Calculated properties

Task: estimate the r2SCAN result for Lu3Ge4 in Cmcm, No. 63.
Answer: atomic volume 20.6 Å^3/atom

Q: What does r2SCAN+rVV10 give for NaTl2In3I6 in C2/m?
A: The atomic volume is 38.0 Å^3/atom.